First-principles data

At the rev-vdW-DF2 level, CH<sub>2</sub>CH(O)CCH* on Ir(100) shows a shortest bond from adsorbate C to surface Ir of 2.04 Å, a shortest bond from adsorbate O to surface Ir of 2.09 Å, a longest C-H bond length within the adsorbate of 1.11 Å, a longest C-C bond length within the adsorbate of 1.53 Å and a C-O bond length within the adsorbate of 1.48 Å.